Computed values

- Sr2Rh2GeSi (No. 99), neutral vacant strontium site (Va_Sr) (next to 4 Rh and 4 Si), periodic cell with 24 atoms: PBEsol electronic density of states near the Fermi level (within about 0.4 eV) 0.543 states/eV per atom
- Hf3Te2 (No. 139), substitutional sodium impurity at the hafnium site (Na_Hf) (13-fold site), 1-in-15 replacement: r²SCAN+rVV10 electronic density of states near the Fermi level (within about 0.4 eV) 0.475 states/eV per atom